Calculated properties

[DFT (r2SCAN)] CaMgMo2O8 in P2, no. 3: enthalpy of mixing ΔH_mix from the P2/c end members MgMoO4 and CaMoO4 = 42.22 meV per atom
[DFT-LDA] CaMg3Mo4O16 in C2, no. 5 (remark: doubtful: it includes the strain energy of another functional's geometry): enthalpy of mixing ΔH_mix from the P2/c end members MgMoO4 and CaMoO4 = 15.29 meV per atom